[transition-state theory on ωB97M-V//PBE0-D3(BJ)] gas-phase reaction ZrCl4 + H2O → ZrCl3(OH) + HCl (remark: not checked against measurements; the barrier from the reactants' complex may be much higher): log10(k_obs/s⁻¹) under pseudo-first-order conditions, 100 Pa co-reactant, 200 °C = 1.8, log10(k_obs/s⁻¹) under pseudo-first-order conditions, 100 Pa co-reactant, 300 °C = 2.1, log10(k_obs/s⁻¹) under pseudo-first-order conditions, 100 Pa co-reactant, 400 °C = 2.3
[transition-state theory on r2SCAN-D4//PBE0-D3(BJ)] gas-phase reaction Sn(tBu)(NMe2)3 + H2O → Sn(NMe2)3(OH) + isobutane (remark: not checked against measurements; the barrier from the reactants' complex may be much higher): log10(k_obs/s⁻¹) under pseudo-first-order conditions, 100 Pa co-reactant, 200 °C = -12.2, log10(k_obs/s⁻¹) under pseudo-first-order conditions, 100 Pa co-reactant, 300 °C = -9.6, log10(k_obs/s⁻¹) under pseudo-first-order conditions, 100 Pa co-reactant, 400 °C = -7.8
[transition-state theory on ωB97M-V//PBE0-D3(BJ)] the gas-phase reaction MoOBr3 + SiH4 → Mo(O)HBr2 + SiH3Br (remark: not checked against measurements): log10(k_obs/s⁻¹) under pseudo-first-order conditions, 100 Pa co-reactant, 200 °C = -3.8, log10(k_obs/s⁻¹) under pseudo-first-order conditions, 100 Pa co-reactant, 300 °C = -2.7, log10(k_obs/s⁻¹) under pseudo-first-order conditions, 100 Pa co-reactant, 400 °C = -2.0
[transition-state theory on PBE0-D3(BJ)] gas-phase reaction TiCp(NMe2)3 + H2 → TiCpH(NMe2)2 + HNMe2 (remark: not checked against measurements): log10(k_obs/s⁻¹) under pseudo-first-order conditions, 100 Pa co-reactant, 200 °C = -9.5, log10(k_obs/s⁻¹) under pseudo-first-order conditions, 100 Pa co-reactant, 300 °C = -7.3, log10(k_obs/s⁻¹) under pseudo-first-order conditions, 100 Pa co-reactant, 400 °C = -5.7
[transition-state theory on ωB97M-V//PBE0-D3(BJ)] gas-phase reaction TiCl4 + SiH4 → TiHCl3 + SiH3Cl (remark: not checked against measurements): log10(k_obs/s⁻¹) under pseudo-first-order conditions, 100 Pa co-reactant, 200 °C = -10.2, log10(k_obs/s⁻¹) under pseudo-first-order conditions, 100 Pa co-reactant, 300 °C = -7.7, log10(k_obs/s⁻¹) under pseudo-first-order conditions, 100 Pa co-reactant, 400 °C = -6.0
[transition-state theory on PBE0-D3(BJ)] the gas-phase reaction SiMe3(NMe2) + NH3 → SiMe3(NH2) + HNMe2 (remark: not checked against measurements; the barrier from the reactants' complex may be much higher): log10(k_obs/s⁻¹) under pseudo-first-order conditions, 100 Pa co-reactant, 200 °C = -12.4, log10(k_obs/s⁻¹) under pseudo-first-order conditions, 100 Pa co-reactant, 300 °C = -10.0, log10(k_obs/s⁻¹) under pseudo-first-order conditions, 100 Pa co-reactant, 400 °C = -8.2
[transition-state theory on CCSD(T)//PBE0-D3(BJ)] gas-phase reaction SeH2 + H2O → SeH(OH) + H2 (remark: not checked against measurements; the barrier from the reactants' complex may be much higher): log10(k_obs/s⁻¹) under pseudo-first-order conditions, 100 Pa co-reactant, 200 °C = -38.6, log10(k_obs/s⁻¹) under pseudo-first-order conditions, 100 Pa co-reactant, 300 °C = -31.2, log10(k_obs/s⁻¹) under pseudo-first-order conditions, 100 Pa co-reactant, 400 °C = -26.0
[transition-state theory on CCSD(T)//PBE0-D3(BJ)] gas-phase reaction Hf(OEt)4 + NH3 → Hf(NH2)(OEt)3 + EtOH (remark: not checked against measurements; the saddle lies below the separated products; the barrier from the reactants' complex may be much higher): log10(k_obs/s⁻¹) under pseudo-first-order conditions, 100 Pa co-reactant, 200 °C = -4.0, log10(k_obs/s⁻¹) under pseudo-first-order conditions, 100 Pa co-reactant, 300 °C = -3.1, log10(k_obs/s⁻¹) under pseudo-first-order conditions, 100 Pa co-reactant, 400 °C = -2.5
[transition-state theory on r2SCAN-D4//PBE0-D3(BJ)] gas-phase reaction PtMe2(cod) + H2O → PtMe(OH)(cod) + CH4, cod: 1,5-cyclooctadiene (remark: not checked against measurements; the barrier from the reactants' complex may be much higher): log10(k_obs/s⁻¹) under pseudo-first-order conditions, 100 Pa co-reactant, 200 °C = -10.4, log10(k_obs/s⁻¹) under pseudo-first-order conditions, 100 Pa co-reactant, 300 °C = -8.2, log10(k_obs/s⁻¹) under pseudo-first-order conditions, 100 Pa co-reactant, 400 °C = -6.6
[transition-state theory on r2SCAN-D4//PBE0-D3(BJ)] gas-phase reaction WOF4 + NH3 → WOF3(NH2) + HF (remark: not checked against measurements; the barrier from the reactants' complex may be much higher): log10(k_obs/s⁻¹) under pseudo-first-order conditions, 100 Pa co-reactant, 200 °C = -5.6, log10(k_obs/s⁻¹) under pseudo-first-order conditions, 100 Pa co-reactant, 300 °C = -4.1, log10(k_obs/s⁻¹) under pseudo-first-order conditions, 100 Pa co-reactant, 400 °C = -3.1
[transition-state theory on r2SCAN-D4//PBE0-D3(BJ)] gas-phase reaction SiMe3(OEt) + HF → SiMe3F + EtOH (remark: not checked against measurements; the barrier from the reactants' complex may be much higher): log10(k_obs/s⁻¹) under pseudo-first-order conditions, 100 Pa co-reactant, 200 °C = -4.5, log10(k_obs/s⁻¹) under pseudo-first-order conditions, 100 Pa co-reactant, 300 °C = -3.3, log10(k_obs/s⁻¹) under pseudo-first-order conditions, 100 Pa co-reactant, 400 °C = -2.5
[transition-state theory on ωB97M(2)//PBE0-D3(BJ)] the gas-phase reaction Ir(thd)(C2H4)2 + H2 → IrH(C2H4)2 + Hthd, thd: 2,2,6,6-tetramethyl-3,5-heptanedionato (remark: not checked against measurements; the saddle lies below the separated products; oxidative addition wasn't searched): log10(k_obs/s⁻¹) under pseudo-first-order conditions, 100 Pa co-reactant, 200 °C = -9.6, log10(k_obs/s⁻¹) under pseudo-first-order conditions, 100 Pa co-reactant, 300 °C = -7.1, log10(k_obs/s⁻¹) under pseudo-first-order conditions, 100 Pa co-reactant, 400 °C = -5.4
[transition-state theory on ωB97M(2)//PBE0-D3(BJ)] gas-phase reaction OsCp2 + H2O → OsCp(OH) + CpH (remark: not checked against measurements; the saddle lies below the separated products; the barrier from the reactants' complex may be much higher): log10(k_obs/s⁻¹) under pseudo-first-order conditions, 100 Pa co-reactant, 200 °C = -21.8, log10(k_obs/s⁻¹) under pseudo-first-order conditions, 100 Pa co-reactant, 300 °C = -17.4, log10(k_obs/s⁻¹) under pseudo-first-order conditions, 100 Pa co-reactant, 400 °C = -14.2
[transition-state theory on CCSD(T)//PBE0-D3(BJ)] gas-phase reaction Te(OEt)2 + H2O → Te(OH)(OEt) + EtOH (remark: not checked against measurements; the barrier from the reactants' complex may be much higher): log10(k_obs/s⁻¹) under pseudo-first-order conditions, 100 Pa co-reactant, 200 °C = -4.7, log10(k_obs/s⁻¹) under pseudo-first-order conditions, 100 Pa co-reactant, 300 °C = -3.5, log10(k_obs/s⁻¹) under pseudo-first-order conditions, 100 Pa co-reactant, 400 °C = -2.6
[transition-state theory on r2SCAN-D4//PBE0-D3(BJ)] gas-phase reaction Rh(acac)3 + HF → RhF(acac)2 + Hacac, acac: acetylacetonato (remark: not checked against measurements; the saddle lies below the separated products; the barrier from the reactants' complex may be much higher): log10(k_obs/s⁻¹) under pseudo-first-order conditions, 100 Pa co-reactant, 200 °C = -6.5, log10(k_obs/s⁻¹) under pseudo-first-order conditions, 100 Pa co-reactant, 300 °C = -4.7, log10(k_obs/s⁻¹) under pseudo-first-order conditions, 100 Pa co-reactant, 400 °C = -3.5
[transition-state theory on ωB97M-V//PBE0-D3(BJ)] gas-phase reaction RuF5 + H2 → RuHF4 + HF (remark: not checked against measurements; oxidative addition wasn't searched): log10(k_obs/s⁻¹) under pseudo-first-order conditions, 100 Pa co-reactant, 200 °C = -1.4, log10(k_obs/s⁻¹) under pseudo-first-order conditions, 100 Pa co-reactant, 300 °C = -0.4, log10(k_obs/s⁻¹) under pseudo-first-order conditions, 100 Pa co-reactant, 400 °C = 0.2
[transition-state theory on ωB97M(2)//PBE0-D3(BJ)] gas-phase reaction GaH3 + H2S → GaH2(SH) + H2 (remark: not checked against measurements; the barrier from the reactants' complex may be much higher): log10(k_obs/s⁻¹) under pseudo-first-order conditions, 100 Pa co-reactant, 200 °C = -1.0, log10(k_obs/s⁻¹) under pseudo-first-order conditions, 100 Pa co-reactant, 300 °C = -0.2, log10(k_obs/s⁻¹) under pseudo-first-order conditions, 100 Pa co-reactant, 400 °C = 0.4
[transition-state theory on r2SCAN-D4//PBE0-D3(BJ)] gas-phase reaction Sb(NEt2)3 + NH3 → Sb(NH2)(NEt2)2 + HNEt2 (remark: not checked against measurements; the barrier from the reactants' complex may be much higher): log10(k_obs/s⁻¹) under pseudo-first-order conditions, 100 Pa co-reactant, 200 °C = -5.3, log10(k_obs/s⁻¹) under pseudo-first-order conditions, 100 Pa co-reactant, 300 °C = -4.0, log10(k_obs/s⁻¹) under pseudo-first-order conditions, 100 Pa co-reactant, 400 °C = -3.1
[transition-state theory on CCSD(T)//PBE0-D3(BJ)] gas-phase reaction CuCp2 + H2O → CuCp(OH) + CpH (remark: not checked against measurements; the saddle lies below the separated products; a large T1 diagnostic; the program warned about an electronic state; the barrier from the reactants' complex may be much higher): log10(k_obs/s⁻¹) under pseudo-first-order conditions, 100 Pa co-reactant, 200 °C = -4.8, log10(k_obs/s⁻¹) under pseudo-first-order conditions, 100 Pa co-reactant, 300 °C = -3.5, log10(k_obs/s⁻¹) under pseudo-first-order conditions, 100 Pa co-reactant, 400 °C = -2.6
[transition-state theory on ωB97M(2)//PBE0-D3(BJ)] gas-phase reaction RuF3 + H2 → RuHF2 + HF (remark: not checked against measurements; oxidative addition wasn't searched): log10(k_obs/s⁻¹) under pseudo-first-order conditions, 100 Pa co-reactant, 200 °C = -1.1, log10(k_obs/s⁻¹) under pseudo-first-order conditions, 100 Pa co-reactant, 300 °C = -0.2, log10(k_obs/s⁻¹) under pseudo-first-order conditions, 100 Pa co-reactant, 400 °C = 0.4
[transition-state theory on PBE0-D3(BJ)] gas-phase reaction Ti(OEt)4 + H2 → TiH(OEt)3 + EtOH (remark: not checked against measurements; the saddle lies below the separated products): log10(k_obs/s⁻¹) under pseudo-first-order conditions, 100 Pa co-reactant, 200 °C = -11.2, log10(k_obs/s⁻¹) under pseudo-first-order conditions, 100 Pa co-reactant, 300 °C = -8.6, log10(k_obs/s⁻¹) under pseudo-first-order conditions, 100 Pa co-reactant, 400 °C = -6.8
[transition-state theory on ωB97M(2)//PBE0-D3(BJ)] the gas-phase reaction PBr3 + NH3 → PBr2(NH2) + HBr (remark: not checked against measurements; the barrier from the reactants' complex may be much higher): log10(k_obs/s⁻¹) under pseudo-first-order conditions, 100 Pa co-reactant, 200 °C = -0.6, log10(k_obs/s⁻¹) under pseudo-first-order conditions, 100 Pa co-reactant, 300 °C = 0.0, log10(k_obs/s⁻¹) under pseudo-first-order conditions, 100 Pa co-reactant, 400 °C = 0.4
[transition-state theory on ωB97M(2)//PBE0-D3(BJ)] gas-phase reaction InEt3 + NH3 → InEt2(NH2) + C2H6 (remark: not checked against measurements; the barrier from the reactants' complex may be much higher): log10(k_obs/s⁻¹) under pseudo-first-order conditions, 100 Pa co-reactant, 200 °C = -5.2, log10(k_obs/s⁻¹) under pseudo-first-order conditions, 100 Pa co-reactant, 300 °C = -3.8, log10(k_obs/s⁻¹) under pseudo-first-order conditions, 100 Pa co-reactant, 400 °C = -2.9
[transition-state theory on r2SCAN-D4//PBE0-D3(BJ)] gas-phase reaction SnBr4 + H2O → SnBr3(OH) + HBr (remark: not checked against measurements; the saddle lies below the separated products; the barrier from the reactants' complex may be much higher): log10(k_obs/s⁻¹) under pseudo-first-order conditions, 100 Pa co-reactant, 200 °C = -3.6, log10(k_obs/s⁻¹) under pseudo-first-order conditions, 100 Pa co-reactant, 300 °C = -2.3, log10(k_obs/s⁻¹) under pseudo-first-order conditions, 100 Pa co-reactant, 400 °C = -1.5